First-principles data

With HSE06, we obtain for the (110) surface of Au5Sn4 in I4/m (14.4 Å film) a vacuum work function of 4.43 eV.